{"compound": "Ti₂Ir₂Co₂ZnGa", "space_group": "#115", "method": "OFR2", "enthalpy of formation [eV per atom]": -0.63}
{"compound": "Au₄Mn₂Li₃", "space_group": "#12", "method": "GGA-PBEsol", "enthalpy of formation [eV per atom]": -0.19}